Computed values

monoclinic La3BiO3 (C2/m)
functional: GGA-PBEsol
heat of formation: -2.81 eV/atom

monoclinic PdNb2S4Se2 (C2/m), [010] axis strained uniaxially by +1%
functional: r2SCAN+D3(BJ)
N(E) within ~0.2 eV of EF: 0.168 states/eV per atom
E_strained − E_unstrained: 0.978 meV per atom
uniaxial stress σ (positive in tension): 1.502 GPa

monoclinic La4S2TeSeH4 (C2/m), (001)-plane biaxial strain: +2.4%, cell clamped out of plane
functional: HSE06
computed energy band gap: 2.81 eV

tetragonal Ti2ZnSn (I-4m2)
functional: PET-OMat-S (machine-learned potential)
isotropic shear modulus μ (Hill approximation): 41.27 GPa
VRH Young's modulus: 109.5 GPa
elastic modulus C11: 149.6 GPa
elastic modulus C12: 128.0 GPa
elastic modulus C13: 52.97 GPa
elastic modulus C33: 183.7 GPa